Computed values

With HSE06 on r2SCAN geometries, we obtain for an O atom (bonded to 3 In and 1 Zn; 3.46 Å from the defect) at interstitial H (charge -1; as H on metal; nearest metals In at 1.9 Å, In at 2.0 Å, Zn at 2.7 Å, In at 3.2 Å and In at 3.4 Å) in In-Zn-O in the amorphous phase (In:Zn at. ratio 5:1) (remark: such values missed their lab check; a learned potential made the glass; usually not the lowest form at this charge) a quadrupole coupling C_Q of ¹⁷O of 3.14 MHz.
With r2SCAN+rVV10, we obtain for polar orthorhombic (Pca21) HfO2 with Ba on 6.25% of the cation sites and Mo on 6.25% of the cation sites (stress-free, one quasi-random Hf28Ba2Mo2O64 cell, uniform polarization reversal through the tetragonal structure) (remark: the tetragonal structure is distorted) a volume per cation site (at the transition state) of 34.59 Å³ and a computed band gap (at the transition state) of 2.37 eV.